[r2SCAN on r2SCAN+rVV10 geometries] borophosphosilicate glass with three B and two P to 14 Si (modelled as Si28B6P4O75), reaction Si-O + HBr → Si-Br + H-O of one molecule with one Si-O bond, at one 1.62 Å bond picked for a low transition state, with the attacked Si bonded to 4 O, and the leaving O to 1 B and 1 Si at an angle of 123° to the bond (remark: not checked against measurements; the glass is a bond-switching model): E(pre-reaction complex) − E(empty glass) − E(free molecule) = 0.01 eV
[LAK on r2SCAN geometries] a-InGaO (In:Ga = 1:1), O atom (bonded to 1 In and 2 Ga at 1.85 to 2.08 Å), non-defective cell, melt-quench realization 6 (remark: such values missed their lab check; a learned potential made the glass): ¹⁷O C_Q = 4.60 MHz